Relaxed structures from a DFT study of these cases:
- an O vacancy with added 2 H near the interface of HfO2 on Ge(001)
- an O vacancy near the interface of HfO2 on Ge(001)

They can include metastable forms and reference structures, such as a clean host or a free molecule. Learned potentials proposed many of the starting structures, and made any amorphous part.

A periodic cell (Ge88H6Hf37O85), relaxed in r2SCAN:
216
Lattice="11.3521 0 0 0 11.3521 0 -0.0988 -0.4446 27.7928" pbc="T T T"
Ge 0.35 2.42 0.523
Ge 8.178 5.49 0.548
Ge 5.891 7.905 0.523
Ge 11.134 8.706 0.492
Ge 2.65 0.036 0.631
Ge 5.117 3.197 0.627
Ge 3.297 4.965 0.59
Ge 8.821 11.231 0.7
Ge 9.836 6.985 1.709
Ge 7.093 9.754 1.723
Ge 4.212 1.355 1.934
Ge 1.474 4.08 1.937
Ge 4.194 6.848 1.919
Ge 6.934 4.048 2.028
Ge 1.318 9.863 1.997
Ge 10.086 1.356 2.095
Ge 11.3 5.571 3.175
Ge 5.671 11.196 3.198
Ge 2.789 8.37 3.274
Ge 8.489 8.384 3.258
Ge 2.787 2.658 3.442
Ge 8.487 2.708 3.368
Ge 5.632 5.558 3.444
Ge 0.011 11.219 3.528
Ge 7.068 1.224 4.709
Ge 9.915 4.192 4.714
Ge 1.361 6.941 4.679
Ge 4.242 9.811 4.679
Ge 4.211 4.108 4.806
Ge 7.078 7.016 4.756
Ge 9.864 9.766 4.779
Ge 1.415 1.292 4.891
Ge 5.666 2.674 6.145
Ge 2.774 5.549 6.146
Ge 11.318 8.346 6.141
Ge 11.311 2.755 6.184
Ge 8.503 5.601 6.154
Ge 5.647 8.424 6.15
Ge 2.858 11.203 6.196
Ge 8.458 11.205 6.173
Ge 7.08 4.14 7.533
Ge 4.197 6.99 7.536
Ge 1.386 9.777 7.549
Ge 4.259 1.293 7.604
Ge 9.877 1.308 7.564
Ge 1.392 4.154 7.606
Ge 9.913 6.978 7.618
Ge 7.054 9.818 7.612
Ge 11.307 -0.143 8.942
Ge 5.63 5.562 8.927
Ge 5.647 -0.118 9.024
Ge 2.833 2.732 9.004
Ge 8.497 2.763 8.977
Ge -0.023 5.552 9.021
Ge 2.783 8.377 8.981
Ge 8.512 8.437 9.025
Ge 1.375 1.273 10.332
Ge 7.048 6.978 10.342
Ge 7.082 1.342 10.367
Ge 9.946 4.122 10.447
Ge 4.239 4.199 10.429
Ge 1.351 7.005 10.434
Ge 4.19 9.799 10.389
Ge 9.929 9.857 10.487
Ge 2.706 -0.176 11.766
Ge 8.555 0.061 11.831
Ge -0.003 2.613 11.828
Ge 5.699 2.756 11.789
Ge 2.761 5.605 11.839
Ge 8.508 5.627 11.761
Ge 5.613 8.368 11.766
Ge 0.025 8.442 11.935
Ge 4.146 1.323 13.027
Ge 7.049 9.928 13.025
Ge 1.341 4.149 13.202
Ge 7.255 4.081 13.191
Ge 4.147 7.031 13.272
Ge 9.911 6.991 13.302
Ge 1.292 9.977 13.423
Ge 10.064 1.213 13.451
Ge 5.891 5.717 14.296
Ge 5.485 -0.156 14.364
Ge 2.837 2.727 14.496
Ge 10.85 5.084 14.489
Ge 8.252 8.427 14.5
Ge 9.184 3.238 14.556
Ge 3.08 8.811 14.644
O 6.836 7.271 14.691
Ge 0.328 0.23 15.187
O 4.325 10.08 15.215
O 4.192 3.583 15.379
H 6.253 0.553 15.493
H 2.086 1.9 15.566
H 4.89 2.961 15.668
H 11.291 5.351 15.918
O 5.907 5.378 16.053
O 8.077 8.85 16.247
O 2.969 5.787 16.268
O 2.617 8.545 16.317
O 8.915 3.02 16.358
O 10.747 10.766 16.483
O 8.523 5.958 16.688
Hf 6.688 7.226 16.841
O -0.017 7.94 17.109
O 5.06 8.174 17.186
O 8.037 0.524 17.25
O 4.337 0.711 17.338
O 5.819 3.09 17.299
Hf 7.562 4.254 17.419
Hf 4.148 4.702 17.413
Hf 1.838 6.953 17.476
Hf 4.085 9.9 17.499
O 2.066 10.748 17.563
O 2.585 3.369 17.844
Hf 6.275 1.224 17.999
Hf 2.475 1.299 18.041
Hf 9.719 1.695 18.032
O 0.48 1.805 18.041
O 0.331 5.606 17.963
Hf 0.248 9.787 18.11
Hf 8.219 9.975 18.116
Hf 9.86 6.868 18.188
O 6.132 10.393 18.181
O 5.92 5.676 18.365
O 7.737 7.746 18.535
O 7.965 2.608 18.829
O 3.101 5.884 18.778
O 9.807 -0.129 18.87
O 9.882 8.869 18.908
O 10.331 3.482 18.982
Hf 0.914 3.959 19.006
O 8.329 5.195 19
O 1.769 8.412 18.965
O 3.972 9.893 19.522
O 5.722 1.014 19.887
Hf 6.855 6.477 19.948
O 2.812 1.087 19.953
O 4.278 3.738 19.957
O 10.193 6.448 20.077
O 7.774 10.286 20.118
O 0.554 10.515 20.091
Hf 9.043 3.966 20.499
O 6.022 8.204 20.515
Hf 5.755 10.281 20.558
O 1.17 2.856 20.727
O 1.316 5.308 20.71
Hf 3.388 5.448 20.757
Hf 2.446 9.125 20.767
O 10.2 1.407 20.937
Hf 9.651 10.432 20.927
Hf 4.44 2.095 21.011
Hf 0.945 0.899 21.232
O 7.873 5.429 21.349
O 3.353 7.382 21.323
O 5.383 5.798 21.448
O 10.454 4.411 21.832
Hf 10.861 6.738 21.889
O 9.499 8.573 21.916
O 0.878 8.284 22.003
O 4.229 9.597 22.002
O 8.055 3.014 22.062
O 2.031 10.742 22.145
O 5.425 0.369 22.29
Hf 5.162 7.777 22.386
O 8.385 0.092 22.451
O 3.095 1.722 22.48
Hf 0.973 3.993 22.467
O 3.013 4.413 22.499
O 10.917 10.967 22.517
O 5.295 3.111 22.649
Hf 9.494 1.722 22.831
Hf 6.727 4.527 22.759
O 6.745 9.234 22.784
O 0.355 1.988 23.108
O 6.754 6.726 23.347
Hf 3.657 -0.129 23.385
O 0.772 5.847 23.401
O 9.516 6.441 23.398
Hf 0.677 9.638 23.517
Hf 8.384 8.204 23.654
Hf 6.788 -0.242 23.802
Hf 3.697 3.264 24.008
O 4.61 7.515 24.323
O 2.57 9.689 24.262
O 9.612 3.403 24.441
O 10.409 8.872 24.521
O 1.66 3.661 24.557
O 7.286 1.528 24.73
O 7.322 4.642 24.664
O 5.034 10.523 24.724
O 9.866 0.958 24.769
O 4.761 4.747 24.832
O 2.904 1.385 24.898
O 8.111 9.924 24.883
Hf 0.884 1.64 25.099
Hf 9.277 5.391 25.078
O 0.511 -0.372 25.201
Hf 6.055 6.304 25.274
Hf 1.405 5.694 25.369
O 8.078 7.039 25.489
Hf 9.888 10.468 25.646
Hf 3.66 8.786 25.651
Hf 8.708 2.282 25.849
O 2.186 7.46 25.773
O 10.972 5.706 26.088
O 11.007 2.338 26.681
O 5.249 7.78 26.679
O 2.524 4.786 26.819
O 8.634 4.109 26.942
O 8.66 0.439 27.018
H 5.503 2.348 27.015
H 0.376 7.892 26.987
O 3.328 9.937 27.257
O 1.48 0.831 27.634
O 6.705 6.011 27.622
O 9.932 9.635 27.63

A periodic cell (Ge88H6Hf37O85, charge -1, net moment 1 μB), relaxed in r2SCAN:
216
Lattice="11.3521 0 0 0 11.3521 0 -0.0988 -0.4446 27.7928" pbc="T T T"
Ge 11.038 8.736 0.437
Ge 0.277 2.434 0.46
Ge 8.078 5.49 0.543
Ge 5.813 7.92 0.514
Ge 2.601 0.069 0.565
Ge 5.061 3.203 0.625
Ge 3.265 4.952 0.652
Ge 8.733 11.253 0.708
Ge 9.762 6.995 1.66
Ge 7.028 9.752 1.717
Ge 4.155 1.36 1.906
Ge 1.405 4.064 1.922
Ge 4.143 6.861 1.926
Ge 1.258 9.889 1.919
Ge 6.863 4.055 2.035
Ge 10.047 1.378 2.06
Ge 11.253 5.602 3.126
Ge 2.739 8.415 3.215
Ge 8.452 8.401 3.227
Ge 5.624 11.213 3.173
Ge 8.458 2.739 3.329
Ge 2.74 2.663 3.416
Ge 5.597 5.592 3.435
Ge -0.008 11.253 3.475
Ge 1.322 6.977 4.622
Ge 4.195 9.826 4.641
Ge 7.038 1.248 4.663
Ge 9.879 4.222 4.671
Ge 7.054 7.041 4.737
Ge 9.846 9.804 4.713
Ge 4.17 4.129 4.759
Ge 1.387 1.307 4.877
Ge 5.652 2.715 6.083
Ge 11.292 2.805 6.141
Ge 2.753 5.593 6.075
Ge 8.492 5.636 6.124
Ge 11.311 8.41 6.07
Ge 5.624 8.465 6.107
Ge 8.462 11.253 6.101
Ge 2.855 11.231 6.168
Ge 9.868 1.344 7.516
Ge 1.378 4.218 7.547
Ge 7.053 4.174 7.486
Ge 4.184 7.006 7.477
Ge 9.914 7.054 7.54
Ge 1.38 9.807 7.513
Ge 7.068 9.867 7.529
Ge 4.27 1.332 7.552
Ge -0.03 -0.084 8.892
Ge 5.703 -0.065 8.946
Ge 2.842 2.797 8.914
Ge 8.49 2.809 8.913
Ge 5.628 5.61 8.886
Ge -0.006 5.67 8.938
Ge 2.791 8.394 8.923
Ge 8.521 8.501 8.948
Ge 1.397 1.346 10.256
Ge 7.112 1.381 10.341
Ge 9.933 4.246 10.297
Ge 7.062 7.049 10.272
Ge 4.263 9.81 10.257
Ge 4.224 4.235 10.371
Ge 1.371 7.06 10.429
Ge 9.945 9.897 10.421
Ge 2.829 -0.129 11.581
Ge 0.003 2.795 11.638
Ge 5.694 2.804 11.722
Ge 8.527 5.716 11.669
Ge 5.65 8.42 11.712
Ge 8.593 0.079 11.794
Ge 2.768 5.619 11.821
Ge 0.031 8.518 11.911
Ge 4.168 1.347 12.965
Ge 7.089 9.959 13.024
Ge 7.26 4.149 13.056
Ge 10.111 1.415 13.226
Ge 1.339 4.158 13.188
Ge 4.191 7.049 13.208
Ge 1.443 10.077 13.246
Ge 9.933 7.024 13.269
Ge 5.51 -0.123 14.345
Ge 2.272 2.157 14.264
Ge 5.908 5.701 14.289
Ge 10.83 5.093 14.446
Ge 9.099 3.299 14.468
Ge 8.254 8.405 14.482
Ge 3.129 8.838 14.56
Ge 0.493 0.472 14.722
O 6.826 7.261 14.685
O 4.384 10.075 15.212
H 6.225 0.633 15.488
H 3.951 1.784 15.898
O 3.108 2.263 15.936
H 11.29 5.372 15.866
O 5.949 5.254 16.024
O 8.594 3.064 16.156
O 2.691 8.378 16.185
O 8.077 8.793 16.227
H 10.352 10.995 16.222
O 3.127 5.455 16.363
O 8.545 5.948 16.698
Hf 6.714 7.162 16.831
O 0.153 7.787 17.002
O 10.274 10.444 17.014
O 5.034 8.015 17.255
O 5.755 3 17.394
Hf 7.533 4.189 17.438
Hf 1.987 6.798 17.385
O 2.12 10.639 17.401
O 4.365 0.629 17.486
Hf 4.199 9.811 17.469
O 8.239 0.552 17.63
Hf 4.167 4.444 17.673
O 6.229 10.366 17.775
Hf 6.31 1.113 18.047
Hf 2.465 1.204 18.012
O 0.409 5.582 17.951
O 2.417 3.268 18.119
Hf 0.467 9.514 18.074
Hf 8.398 9.867 18.083
Hf 9.942 6.703 18.177
O 5.91 5.587 18.4
O 7.704 7.741 18.536
O 0.472 1.255 18.687
Hf 9.723 1.537 18.741
O 9.998 8.649 18.815
O 10.465 3.524 18.925
O 3.017 5.686 18.893
O 1.993 8.2 18.892
O 7.975 2.727 18.959
O 8.378 5.246 18.972
Hf 0.987 4.131 19.238
O 9.787 -0.304 19.544
O 4.051 9.854 19.526
O 5.763 0.896 19.93
Hf 6.862 6.485 19.929
O 0.963 10.253 19.913
O 2.896 1.061 19.954
O 4.341 3.7 19.967
O 7.562 10.1 20.008
O 10.286 6.189 20.132
Hf 9.163 4.093 20.496
O 5.93 8.139 20.552
Hf 2.472 9.082 20.731
Hf 5.681 10.233 20.709
Hf 0.788 0.778 20.792
O 10.031 1.874 20.816
O 1.219 2.801 20.855
O 1.341 5.336 20.908
Hf 3.444 5.395 20.879
Hf 4.465 2.041 21.034
Hf 9.113 10.252 21.263
O 7.917 5.535 21.358
O 3.348 7.312 21.384
O 5.408 5.765 21.507
O 10.503 4.375 21.995
Hf 10.913 6.631 21.98
O 0.831 8.295 22.027
O 9.386 8.387 21.963
O 8.069 3.131 22.064
O 4.126 9.546 22.067
O 1.931 10.861 22.094
O 10.783 -0.258 22.204
O 5.351 0.33 22.342
O 8.183 0.253 22.442
Hf 5.131 7.735 22.421
O 3.194 1.763 22.574
Hf 1.033 3.893 22.589
O 3.068 4.388 22.595
O 5.356 3.139 22.657
Hf 6.776 4.557 22.744
O 6.763 9.287 22.699
Hf 9.518 1.875 22.824
O 0.239 2.033 23.315
Hf 3.549 -0.123 23.387
O 6.723 6.75 23.423
Hf 0.57 9.795 23.377
O 0.809 5.796 23.484
O 9.548 6.394 23.518
Hf 8.329 8.1 23.765
Hf 6.685 -0.237 23.913
Hf 3.806 3.207 24.071
O 4.523 7.452 24.335
O 2.389 9.727 24.275
O 10.302 8.996 24.415
O 9.409 3.333 24.46
O 1.761 3.623 24.642
O 9.344 0.866 24.658
O 7.246 4.632 24.695
O 4.935 10.406 24.69
O 6.781 1.544 24.93
O 7.948 9.835 24.946
O 2.994 1.333 24.972
O 4.71 4.727 24.998
O 0.292 -0.221 25.062
Hf 1.008 1.68 25.208
Hf 9.242 5.312 25.169
Hf 5.976 6.267 25.343
Hf 1.408 5.674 25.442
O 8.072 6.979 25.564
Hf 3.58 8.789 25.612
Hf 9.746 10.519 25.62
Hf 8.371 2.246 25.821
O 2.138 7.451 25.843
O 10.954 5.621 26.136
O 10.944 2.322 26.611
O 5.182 7.815 26.669
O 2.472 4.778 26.894
H 0.235 7.934 26.904
O 8.514 0.474 27.033
H 5.442 2.38 27.006
O 8.533 4.057 26.963
O 3.288 9.97 27.198
O 1.451 0.876 27.518
O 6.592 5.995 27.594
O 9.838 9.684 27.596

A periodic cell (Ge88H6Hf37O85, charge -1, net moment 1 μB), relaxed in r2SCAN:
216
Lattice="11.3521 0 0 0 11.3521 0 -0.0988 -0.4446 27.7928" pbc="T T T"
Ge 0.287 2.423 0.461
Ge 8.079 5.494 0.533
Ge 5.823 7.913 0.512
Ge 11.049 8.731 0.466
Ge 2.598 0.068 0.587
Ge 5.049 3.208 0.631
Ge 3.25 4.962 0.642
Ge 8.764 11.251 0.7
Ge 9.755 6.993 1.685
Ge 7.038 9.751 1.718
Ge 4.152 1.363 1.93
Ge 1.405 4.058 1.932
Ge 4.145 6.857 1.936
Ge 6.864 4.051 2.035
Ge 1.26 9.882 1.958
Ge 10.055 1.372 2.084
Ge 11.241 5.577 3.15
Ge 5.618 11.2 3.187
Ge 2.724 8.386 3.255
Ge 8.432 8.385 3.25
Ge 2.723 2.648 3.438
Ge 8.438 2.711 3.353
Ge 5.582 5.567 3.453
Ge 11.318 11.221 3.513
Ge 7.018 1.223 4.704
Ge 9.867 4.192 4.7
Ge 1.306 6.941 4.667
Ge 4.19 9.81 4.666
Ge 4.156 4.105 4.799
Ge 7.037 7.016 4.764
Ge 9.819 9.762 4.768
Ge 1.368 1.284 4.899
Ge 5.625 2.672 6.138
Ge 2.726 5.556 6.135
Ge 11.278 8.344 6.13
Ge 5.593 8.424 6.141
Ge 11.262 2.76 6.179
Ge 8.465 5.591 6.154
Ge 2.824 11.194 6.196
Ge 8.417 11.21 6.159
Ge 7.041 4.13 7.535
Ge 4.159 6.978 7.534
Ge 1.353 9.761 7.545
Ge 4.225 1.288 7.606
Ge 9.839 1.298 7.562
Ge 1.35 4.158 7.605
Ge 9.885 6.967 7.616
Ge 7.011 9.82 7.597
Ge 11.29 -0.144 8.929
Ge 5.589 5.545 8.927
Ge 5.613 -0.128 9.029
Ge 2.797 2.735 8.999
Ge 8.468 2.754 8.98
Ge 11.296 5.546 9.041
Ge 2.747 8.36 8.983
Ge 8.475 8.431 8.999
Ge 1.345 1.266 10.335
Ge 7.022 6.968 10.318
Ge 7.043 1.343 10.376
Ge 4.202 4.184 10.439
Ge 4.153 9.781 10.396
Ge 9.924 4.094 10.467
Ge 1.342 6.984 10.463
Ge 9.915 9.838 10.452
Ge 8.478 5.625 11.734
Ge 5.588 8.335 11.749
Ge 2.722 -0.13 11.771
Ge 8.508 0 11.789
Ge 5.626 2.719 11.812
Ge 0.015 2.608 11.865
Ge 2.704 5.533 11.881
Ge -0.024 8.414 11.93
Ge 7.027 9.889 13.009
Ge 4.043 1.379 13.145
Ge 7.205 4.08 13.133
Ge 1.436 3.996 13.332
Ge 9.902 6.935 13.299
Ge 4.145 6.973 13.252
Ge 9.902 1.252 13.396
Ge 1.338 9.909 13.369
Ge 5.502 -0.135 14.323
Ge 5.875 5.67 14.335
Ge 10.875 5.016 14.442
Ge 9.093 3.28 14.533
Ge 8.245 8.379 14.464
Ge 3.143 8.784 14.597
O 6.814 7.244 14.696
Ge 2.689 2.478 14.926
Ge -0.012 -0.053 14.953
O 4.406 10.032 15.194
H 0.969 1.071 15.394
H 6.307 0.56 15.451
O 4.24 3.453 15.474
H 4.946 2.811 15.648
H 11.21 5.299 15.896
O 5.989 5.315 16.093
O 2.693 8.464 16.25
O 8.096 8.835 16.201
O 8.728 3.077 16.266
O 3.161 5.671 16.264
O 10.749 10.601 16.483
O 8.575 5.992 16.692
Hf 6.739 7.209 16.841
O 0.175 7.792 16.945
O 5.051 8.043 17.263
O 4.415 0.721 17.383
O 5.897 3.038 17.406
Hf 1.988 6.832 17.389
Hf 4.218 9.842 17.426
O 2.195 10.701 17.359
O 8.298 0.572 17.549
Hf 7.613 4.243 17.464
Hf 4.257 4.537 17.451
O 2.556 3.246 17.837
O 6.247 10.396 17.752
O 0.427 5.585 17.946
Hf 0.497 9.583 17.935
Hf 6.354 1.143 18.008
Hf 2.554 1.205 18.043
Hf 9.987 6.761 18.13
Hf 8.352 9.913 18.063
O 5.957 5.63 18.421
O 7.731 7.792 18.538
O 0.545 1.403 18.64
O 10.006 8.773 18.599
Hf 9.777 1.613 18.663
O 3.013 5.617 18.798
O 10.521 3.589 18.934
O 1.995 8.262 18.857
O 8.054 2.753 18.987
O 8.445 5.293 18.984
Hf 1.108 4.069 19.108
O 9.84 -0.274 19.375
O 4.08 9.904 19.493
O 0.991 10.344 19.818
O 5.799 0.923 19.892
O 4.351 3.701 19.948
Hf 6.91 6.526 19.935
O 2.95 1.078 19.967
O 7.595 10.157 19.983
O 10.316 6.426 20.094
Hf 9.194 4.098 20.482
O 5.975 8.185 20.547
Hf 2.476 9.133 20.68
Hf 5.698 10.263 20.697
Hf 0.834 0.824 20.779
O 10.072 1.861 20.78
O 1.269 2.832 20.8
O 1.382 5.313 20.793
Hf 3.474 5.413 20.793
Hf 4.526 2.077 21.026
Hf 9.195 10.331 21.181
O 3.376 7.346 21.287
O 7.968 5.554 21.351
O 5.439 5.793 21.47
O 10.539 4.459 21.938
Hf 10.918 6.699 21.948
O 9.39 8.49 21.932
O 8.107 3.147 22.047
O 0.854 8.351 21.979
O 4.135 9.579 22.037
O 1.955 10.894 22.062
O 10.83 -0.22 22.17
O 5.385 0.357 22.321
O 8.227 0.256 22.412
Hf 5.126 7.757 22.391
O 3.229 1.798 22.549
Hf 1.066 3.954 22.517
O 3.102 4.436 22.542
O 5.391 3.168 22.65
Hf 6.804 4.593 22.724
O 6.741 9.308 22.715
Hf 9.545 1.885 22.804
O 0.271 2.079 23.251
Hf 3.574 -0.088 23.365
O 0.855 5.855 23.422
O 6.733 6.779 23.39
Hf 0.603 9.826 23.359
O 9.556 6.452 23.485
Hf 8.329 8.154 23.731
Hf 6.709 -0.212 23.899
Hf 3.811 3.257 24.035
O 2.421 9.758 24.248
O 4.547 7.505 24.317
O 9.444 3.366 24.435
O 10.338 9.024 24.39
O 9.416 0.891 24.637
O 1.771 3.673 24.589
O 7.263 4.673 24.67
O 4.952 10.467 24.687
O 2.986 1.38 24.943
O 6.861 1.563 24.917
O 7.988 9.878 24.927
O 0.334 -0.189 25.031
O 4.716 4.772 24.968
Hf 9.248 5.358 25.135
Hf 1.007 1.728 25.161
Hf 5.99 6.305 25.321
Hf 1.429 5.708 25.399
O 8.077 7.026 25.533
Hf 3.596 8.824 25.609
Hf 9.792 10.535 25.61
Hf 8.448 2.263 25.818
O 2.156 7.484 25.807
O 10.97 5.656 26.077
O 10.955 2.326 26.605
O 5.182 7.826 26.669
O 8.557 4.084 26.942
O 2.457 4.807 26.883
H 0.267 7.907 26.95
O 8.57 0.479 27.02
H 5.428 2.367 27.017
O 3.28 9.979 27.205
O 1.448 0.86 27.526
O 6.599 5.995 27.567
O 9.873 9.682 27.586

A periodic cell (Ge88H6Hf37O85, charge -2), relaxed in r2SCAN:
216
Lattice="11.3521 0 0 0 11.3521 0 -0.0988 -0.4446 27.7928" pbc="T T T"
Ge 11.034 8.714 0.448
Ge 0.272 2.413 0.456
Ge 8.062 5.47 0.543
Ge 5.805 7.897 0.514
Ge 2.582 0.055 0.567
Ge 5.041 3.179 0.597
Ge 3.252 4.923 0.618
Ge 8.736 11.226 0.718
Ge 9.752 6.977 1.668
Ge 7.021 9.732 1.724
Ge 4.15 1.348 1.901
Ge 1.404 4.052 1.914
Ge 4.125 6.831 1.912
Ge 1.245 9.876 1.929
Ge 6.839 4.03 2.026
Ge 10.047 1.361 2.067
Ge 11.266 5.604 3.127
Ge 2.753 8.416 3.203
Ge 8.46 8.399 3.236
Ge 5.631 11.212 3.177
Ge 8.463 2.742 3.32
Ge 2.754 2.669 3.416
Ge 5.6 5.591 3.425
Ge 0.006 11.256 3.491
Ge 1.337 6.984 4.625
Ge 4.203 9.821 4.644
Ge 7.052 1.25 4.669
Ge 9.888 4.223 4.668
Ge 7.059 7.039 4.74
Ge 9.857 9.806 4.727
Ge 4.184 4.137 4.77
Ge 1.408 1.317 4.888
Ge 8.488 -0.078 6.113
Ge 5.686 2.734 6.09
Ge 11.323 2.831 6.144
Ge 2.779 5.616 6.085
Ge 8.522 5.653 6.124
Ge -0.008 8.429 6.078
Ge 5.651 8.485 6.111
Ge 2.895 -0.096 6.171
Ge 9.906 1.367 7.523
Ge 7.092 4.194 7.499
Ge 4.214 7.032 7.491
Ge 1.413 9.841 7.515
Ge 7.095 9.885 7.546
Ge 4.314 1.351 7.569
Ge 1.406 4.245 7.566
Ge 9.943 7.072 7.552
Ge 0.016 -0.044 8.903
Ge 2.897 2.837 8.915
Ge 8.55 2.844 8.926
Ge 5.678 5.648 8.892
Ge 2.836 8.448 8.929
Ge 5.763 -0.026 8.977
Ge 0.039 5.715 8.961
Ge 8.572 8.542 8.961
Ge 1.451 1.388 10.263
Ge 9.99 4.276 10.329
Ge 7.111 7.087 10.285
Ge 4.299 9.862 10.285
Ge 7.2 1.411 10.378
Ge 4.285 4.265 10.376
Ge 1.404 7.142 10.442
Ge 9.994 9.944 10.446
Ge 2.864 -0.072 11.616
Ge 0.086 2.833 11.67
Ge 5.777 2.842 11.729
Ge 8.585 5.762 11.685
Ge 5.711 8.481 11.721
Ge 2.832 5.699 11.776
Ge 8.705 0.139 11.862
Ge 0.093 8.62 11.958
Ge 4.232 1.404 12.963
Ge 7.148 10.017 13.048
Ge 7.335 4.18 13.078
Ge 1.427 4.255 13.154
Ge 4.234 7.1 13.189
Ge 10.265 1.469 13.334
Ge 9.981 7.088 13.277
Ge 1.492 10.204 13.343
Ge 5.931 5.725 14.257
Ge 5.548 -0.078 14.361
Ge 2.535 2.437 14.356
Ge 10.912 5.162 14.43
Ge 9.19 3.355 14.5
Ge 8.282 8.435 14.498
Ge 3.164 8.869 14.557
O 6.852 7.279 14.696
Ge 0.724 0.669 14.914
O 4.441 10.088 15.222
H 6.256 0.672 15.516
O 3.799 3.014 15.656
H 0.032 5.457 15.841
H 4.335 2.241 15.901
O 5.907 5.269 15.999
O 8.687 3.092 16.192
O 3.08 5.565 16.247
O 2.715 8.412 16.191
H 10.359 11.004 16.217
O 8.082 8.805 16.253
O 8.535 5.955 16.694
Hf 6.712 7.155 16.824
O 0.138 7.803 17
O 10.281 10.5 17.037
O 5.029 8 17.277
O 4.31 0.692 17.406
O 5.831 2.991 17.377
Hf 7.561 4.177 17.446
Hf 4.146 4.418 17.412
Hf 1.956 6.811 17.367
Hf 4.192 9.792 17.428
O 2.117 10.596 17.444
O 8.21 0.56 17.648
O 6.193 10.374 17.755
O 2.422 3.142 17.915
Hf 6.272 1.101 18.029
O 0.386 5.574 17.95
Hf 0.439 9.512 18.102
Hf 8.378 9.87 18.087
Hf 2.459 1.107 18.159
Hf 9.927 6.701 18.18
O 5.908 5.559 18.367
O 7.688 7.737 18.538
O 0.464 1.236 18.745
Hf 9.719 1.53 18.746
O 2.971 5.541 18.783
O 9.975 8.655 18.814
O 10.492 3.514 18.926
O 1.958 8.167 18.911
O 8.013 2.746 18.999
O 8.394 5.254 18.966
Hf 1.047 4.067 19.139
O 4.032 9.84 19.504
O 9.751 -0.311 19.559
O 5.74 0.874 19.917
Hf 6.839 6.461 19.904
O 0.948 10.252 19.94
O 4.306 3.629 19.966
O 7.529 10.087 20.001
O 2.899 0.989 20.053
O 10.273 6.215 20.136
Hf 9.18 4.096 20.483
O 5.917 8.12 20.546
Hf 2.454 9.059 20.73
Hf 5.648 10.211 20.699
O 10.042 1.862 20.832
O 1.23 2.783 20.811
O 1.356 5.278 20.83
Hf 3.442 5.346 20.796
Hf 0.744 0.773 20.866
Hf 4.484 2.023 21.071
O 7.91 5.527 21.338
O 3.345 7.275 21.319
Hf 9.069 10.238 21.274
O 5.397 5.732 21.476
O 10.508 4.387 21.992
Hf 10.889 6.627 21.983
O 0.832 8.275 22.025
O 9.38 8.378 21.97
O 8.074 3.134 22.056
O 4.101 9.518 22.063
O 1.901 10.851 22.134
O 10.746 -0.304 22.222
O 5.331 0.302 22.344
O 8.158 0.261 22.446
Hf 5.101 7.696 22.396
Hf 1.041 3.888 22.534
O 3.186 1.757 22.592
O 3.079 4.386 22.558
O 5.362 3.118 22.678
Hf 6.773 4.553 22.729
O 6.762 9.277 22.69
Hf 9.498 1.869 22.83
O 0.245 2 23.249
Hf 3.528 -0.136 23.403
O 0.827 5.797 23.445
O 6.705 6.734 23.402
Hf 0.558 9.761 23.389
O 9.529 6.376 23.515
Hf 8.31 8.085 23.762
Hf 6.67 -0.255 23.914
Hf 3.781 3.211 24.065
O 4.517 7.449 24.322
O 2.382 9.698 24.282
O 10.294 8.962 24.43
O 9.409 3.319 24.457
O 1.733 3.608 24.595
O 9.375 0.854 24.66
O 7.231 4.628 24.68
O 4.921 10.398 24.697
O 6.812 1.517 24.935
O 7.945 9.829 24.937
O 2.965 1.322 24.977
O 4.686 4.729 24.992
O 0.292 -0.245 25.058
Hf 0.98 1.665 25.185
Hf 9.22 5.296 25.17
Hf 5.962 6.258 25.335
Hf 1.4 5.655 25.414
O 8.052 6.972 25.551
Hf 3.572 8.77 25.623
Hf 9.744 10.495 25.625
Hf 8.398 2.216 25.839
O 2.141 7.42 25.842
O 10.946 5.607 26.104
O 10.929 2.302 26.602
O 5.178 7.802 26.663
O 2.447 4.725 26.855
H 0.231 7.902 26.918
O 8.523 0.448 27.033
H 5.425 2.36 26.979
O 8.526 4.043 26.951
O 3.269 9.954 27.197
O 1.435 0.856 27.5
O 6.587 5.978 27.574
O 9.832 9.656 27.59
